HSE06@PBE predicts that a sheet of BiSbGa2Te6 has a theoretical smallest direct gap of 1.043 eV.